DFT results

ωB97X-D3(BJ) gives gaseous thiophene⁺ (doublet, cation of: thiophene) a min. signed Hirshfeld charge on one CH unit of 0.14 e, a most positive CH group charge (Hirshfeld) of 0.21 e, a net atomic charge of sulfur in the Hirshfeld scheme of 0.31 e, a Hirshfeld spin population per CH group (minimum value) of 0.09, a highest CH group spin population (Hirshfeld) of 0.40 and a Hirshfeld spin population on the S atom of 0.01.